DFT results

the reaction Si2H6* → 2 SiH3* on Ru(10-15) precovered with 2.4 Me-amd per nm², 1.69 nm² cell, Me-amd: N,N'-dimethylacetamidinate | r2SCAN+rVV10//rev-vdW-DF2 (remark: the same calculation in rev-vdW-DF2 missed its lab check on clean surfaces' barriers; an adsorbed state may be short-lived; the barrier may be far too high, as the path may not begin at the reactant's lowest pose; only an estimate, as no saddle converged) | reverse activation barrier from the separately adsorbed products 1.21 eV
SiH3Cl* dissociation to SiH2Cl* and H* on the Co/Si-terminated CoSi(100) surface at a preadsorbed PF3 coverage of 4.3 nm⁻², 1.17 nm² cell | optB88-vdW//rev-vdW-DF2 (remark: the same calculation in rev-vdW-DF2 missed its lab check on clean surfaces' barriers) | reverse activation barrier from the separately adsorbed products 0.21 eV | energy of the transition state relative to the gas-phase reactant -0.95 eV | energy of the transition state less that on the clean surface, both relative to the gas 0.17 eV
reaction Si2H6* → 2 SiH3* on Rh(211) precovered with 1.7 hfac per nm², 1.78 nm² cell, hfac: hexafluoroacetylacetonate | optB88-vdW//rev-vdW-DF2 (remark: the same calculation in rev-vdW-DF2 missed its lab check on clean surfaces' barriers; an adsorbed state may be short-lived; the layer has a lower arrangement that the search missed; the layer rearranges into a higher form than its reference, and a lower one may exist; the search may have missed a lower arrangement of the layer; the path may rise further; only an estimate, as no saddle converged) | reverse activation barrier from the separately adsorbed products 4.53 eV
the reaction Si2H6* → SiH3SiH2* + H* on Mo(321) precovered with 10.8 F per nm², 1.11 nm² cell | RPBE//rev-vdW-DF2 (remark: an adsorbed state may be short-lived; the saddle is mainly another motion than the bond's breaking) | reverse activation barrier from the separately adsorbed products 0.51 eV
reaction CH3* → CH2* + H* on Si-terminated NbSi2(10-12) precovered with 7.8 CH3 per nm², 1.53 nm² cell | rev-vdW-DF2 (remark: this method missed its lab check on clean surfaces' barriers; the surface itself rearranges; an adsorbed state may be short-lived; the layer rearranges into a higher form than its reference, and a lower one may exist; may include a further rebuilding of the surface) | reverse activation barrier from the separately adsorbed products 0.74 eV
reaction C2* → 2 C* on Ru/Si-terminated CsCl-type RuSi(110) precovered with 12.3 Si per nm², 0.97 nm² cell | rev-vdW-DF2 (remark: this method missed its lab check on clean surfaces' barriers; the saddle has no imaginary mode on a rigid slab) | reverse activation barrier from the separately adsorbed products 1.36 eV
reaction SiH3CH3* → CH3* + SiH3* on Si-terminated CoSi2(111) precovered with 1.3 iPr-amd per nm², 1.49 nm² cell, iPr-amd: N,N'-diisopropylacetamidinate | RPBE//rev-vdW-DF2 | reverse activation barrier from the separately adsorbed products 2.66 eV | energy of the transition state relative to the gas-phase reactant 3.00 eV
elementary step SiH3Cl* → SiH3* + Cl* on the Ni/Si-terminated NiSi(111) surface precovered by 0.6 iPr-dad nm⁻², 1.54 nm² cell, iPr-dad: 1,4-diisopropyl-1,4-diazabutadiene | RPBE//rev-vdW-DF2 (remark: the saddle is mainly another motion than the bond's breaking; further bonds break past the saddle) | reverse activation barrier from the separately adsorbed products 1.50 eV | energy of the transition state relative to the gas-phase reactant 0.35 eV